DFT results

Ti3Cr2N5 (space group C2/m, #12), +1.6% biaxial strain in the (010) plane, other dimensions held | MACE-MPA-0 (machine-learned potential) | energy relative to the unstrained structure 7.441 meV per atom | direction-averaged in-plane stress σ_ip (positive for tension) 7.766 GPa
CSi3 (space group P3m1, #156), +1% uniaxial strain along [0001], other dimensions held | Tersoff (force field) | energy relative to the unstrained structure 1.399 meV per atom | stress along the uniaxial loading direction (positive for tension) 3.074 GPa
Ge5Si3 (space group P3m1), +3.6% uniaxial strain along [1-100] | GGA-PBEsol | energy relative to the unstrained structure 11.64 meV per atom | stress along the uniaxial loading direction (positive for tension) 4.758 GPa
ordered Mo0.25W0.75Se2, two-dimensional crystal, +1% biaxial strain in its plane | GFN1-xTB (tight binding) | energy relative to the unstrained structure 2.210 meV per atom | mean in-plane stress (σ_xx + σ_yy)/2 (negative in compression) 1.106 N/m
ordered Mg0.5Zn0.5O (space group C2/m, #12), +1% uniaxial strain along [010] | MACE-MPA-0 (machine-learned potential) | energy relative to the unstrained structure 0.710 meV per atom | stress along the uniaxial loading direction (positive for tension) 2.243 GPa
TaNbAsP (space group Pc), +1.6% biaxial strain in the (010) plane, other dimensions held | MACE-MPA-0 (machine-learned potential) | energy relative to the unstrained structure 11.88 meV per atom | direction-averaged in-plane stress σ_ip (positive for tension) 6.773 GPa
ordered W0.5Mo0.5 (space group Cmmm, #65), +1.5% biaxial strain in the (010) plane | LDA (remark: doubtful) | energy relative to the unstrained structure 10.62 meV per atom
AuCuSn2 (space group C2/m), -3% uniaxial strain along [001] | GGA-PBE (remark: doubtful) | energy relative to the unstrained structure 8.083 meV per atom